According to DFT (r2SCAN), ZnBeGe$_{2}$N$_{4}$ (space group Pc) has a density of 5.59 g/cm³, an energy above competing phases of 23 meV/atom and a cohesive energy of 4.55 eV/atom.
At the r2SCAN+U+rVV10 level, GaV$_{3}$O$_{8}$ (space group Cm) (remark: the magnetic order is undecided) shows a net magnetic moment of 0.17 μB per atom.
At the r2SCAN+rVV10 level, Cs$_{2}$Sc$_{4}$O$_{7}$ (space group P-31m) shows a volume of 15.2 Å³ per atom.
At the DFT (r2SCAN) level, LiSiC (space group P-3m1) shows a volume of 12.5 Å³ per atom.
According to r2SCAN+rVV10, W$_{2}$Re$_{3}$O$_{2}$N$_{8}$H$_{5}$ (space group Cm) has a formation energy of -0.65 eV per atom.
According to DFT-PBEsol, delta′-dititanium nitride (space group I4$_{1}$/amd) has a shear modulus of 115 GPa and a Young's modulus of 288 GPa.
According to DFT-PBEsol, a (20-21) slab of rhenium triboride (space group P-6m2) has a surface energy of 3.62 J/m².
According to hybrid DFT (HSE06), beryllium tungstate (space group Pm-3n) has a calculated band gap of 6.20 eV.
According to r2SCAN+rVV10, Li$_{7}$VAs$_{4}$ (space group C2/c) has a net magnetic moment of 0.00 μB per atom.
According to r2SCAN+rVV10, a (110) slab of SrCaI$_{4}$ (space group P2/c) has an ionization potential of 6.69 eV.
At the RPBE level, a (100) slab of Co$_{2}$Zn$_{2}$B (space group C2/m) (slab: large) (remark: relaxed again to a volume 12% larger than its try's) shows an adsorption energy of C by RPBE of 3.67 eV, an adsorption energy of CH3 by RPBE of 0.95 eV and an adsorption energy of C less that of CH3 by RPBE of 2.71 eV.
At the DFT (r2SCAN) level, a (103) slab of LiSi$_{2}$BO$_{6}$ (space group I-42d) (remark: may be polar) shows a surface energy of 1.36 J/m².